Computed values

C (space group Fd-3m), Zr on C's site, charge +1, spin 1/2, about Cs symmetry, nucleus: C with 4 C at 1.51 to 1.55 Å, 2.19 Å from the atom with the most spin, mean of 2 alike by r²SCAN on HSE06 geometries (remark: in a test radical the isotropic part was over 25% off the all-electron value) -> ¹³C Fermi contact term a 5.78 MHz, ¹³C anisotropic hyperfine parameter b (A∥ = a + 2b) 2.19 MHz
4H-SiC, cadmium substitutional on silicon, 4H polytype, charge -1, spin 1/2, on the hexagonal site of Si, about C1 symmetry, nucleus: C with 4 Si at 1.88 to 1.89 Å, 2.87 Å from the atom with the most spin by PBEsol on HSE06 geometries -> ¹³C Fermi contact term a 9.39 MHz, ¹³C anisotropic hyperfine parameter b (A∥ = a + 2b) 8.58 MHz, N↑ − N↓ in the atom's Voronoi cell 0.076 electrons